At the LDA level, an atomically thin sheet of Sn3TeSeS4 shows a ΔHf of -0.33 eV per atom.
According to HSE06, Ag7Cu3 [P4/mmm] (remark: doubtful: it includes the strain energy of another functional's geometry) has a ΔHf of 0.03 eV per atom.